DFT results

Compound  Symmetry  System  Method  Volume per atom [Å³/atom]
monoclinic YLuSi2O7  #5  ε_[001] = +2%, uniaxial  DFT-PBEsol  12.7